{"formula": "Ba3NBi", "sg": "Pm-3m", "xc": "PET-OMAD-S (machine-learned potential)", "remark": "without LO-TO splitting", "top optical phonon [cm-1]": 106}
{"formula": "hexagonal trisodium phosphide", "sg": "P63/mmc", "xc": "PBEsol", "remark": "without LO-TO splitting", "top optical phonon [cm-1]": 234}
{"formula": "tungsten digermanide", "sg": "I4/mmm", "xc": "SevenNet-l3i5 (machine-learned potential)", "remark": "without LO-TO splitting", "top optical phonon [cm-1]": 262}
{"formula": "LuLaFe4", "sg": "F-43m", "xc": "PET-OMat-S (machine-learned potential)", "remark": "without LO-TO splitting", "top optical phonon [cm-1]": 211}